DFT results

Q: What does HSEsol give for Y4InSe2S (space group I4/mmm, tetragonal)?
A: The θ_D^el is 330.4 K.

Q: What does rVV10 give for Cu substituting for Ge in Sn3GeSe4 (space group Pm) (1 in 4)?
A: The unit-cell parameter a is 4.587 angstrom, the b-axis length is 4.151 angstrom, the cell length c is 11.66 angstrom, the avg. dopant–NN distance (3 neighbors) is 2.396 angstrom and the relative change in mean atomic volume is -0.343 %.

Q: What does r2SCAN+SOC give for SrAuP(11-20) (space group P-6m2, hexagonal) (4.3 Å film)?
A: The computed lowest direct band-gap energy E_dir is 0.799 eV.

Q: What does LDA give for Ca2MgS3(100) (space group Immm, orthorhombic) (11.6 Å film)?
A: The conduction band minimum below the vacuum level is 3.12 eV.

Task: estimate the PBEsol result for a neutral copper-on-strontium antisite in Sr2CuB2O6 (space group P21/c, monoclinic) (44-atom cell).
Answer: average outward breathing displacement of the defect's nearest neighbours -0.028 angstrom and maximum host-atom displacement 0.464 angstrom

Q: What does PBEsol give for BaSb2 (space group I41/amd, tetragonal)?
A: The density of states N(E) averaged over approximately E_F ± 0.4 eV is 0.505 states/eV per atom.

Task: estimate the r2SCAN result for a neutral palladium vacancy defect in PdAu7 (space group Fm-3m, cubic) (32-atom cell).
Answer: average outward breathing displacement of the defect's nearest neighbours -0.031 angstrom and maximum host-atom displacement 0.031 angstrom

Q: What does HISS give for Sc2InN3 (space group Pmmm, orthorhombic)?
A: The computed largest energy gap near the Fermi level is 2.281 eV and the computed electronic gap between occupied and empty levels is 2.281 eV.

Q: What does SevenNet-l3i5 (machine-learned potential) give for substitutional antimony on the tantalum site (site 1 of 2) in 4Hb-tantalum disulphide (space group P63/mmc, hexagonal) (1 in 12) (remark: doubtful: it includes the strain energy of another functional's geometry)?
A: The substitutional energy is 3.49 eV.

Q: What does LDA give for U2Co3Si (space group P63/mmc, hexagonal)?
A: The magnetic moment is 0.00 μ_B/atom.

Task: estimate the r2SCAN result for Au2Bi3 (space group P63/mmc, hexagonal).
Answer: unit-cell parameter a 4.844 angstrom, cell length c 13.52 angstrom, mass per unit volume 12.34 g cm⁻³, mean distance to the closest neighbouring atom 2.939 angstrom and shortest nearest-neighbor distance 2.831 angstrom

Q: What does r2SCAN give for IrCo(11-20) (space group P-6m2, hexagonal) (6.6 Å film)?
A: The mean distance to the closest neighbouring atom is 2.511 angstrom, the distance between the top and bottom atomic planes of the slab is 5.144 angstrom and the shortest nearest-neighbor distance is 2.466 angstrom.